crystal & case & method & remark & segregation energy from its most stable site in bulk Ru (negative if bound) (mean per solute atom) [eV] \\
\hline
C-decorated hcp Ru (10 $\bar{6}$ $\bar{4}$ 1)/(8 $\bar{6}$ $\bar{2}$ $\bar{9}$) 70° asymmetric GB & lowest arrangement found, 3.97 solute atoms per nm² & RPBE & not checked against measurements; the solute changed the boundary's structure & -1.35 \\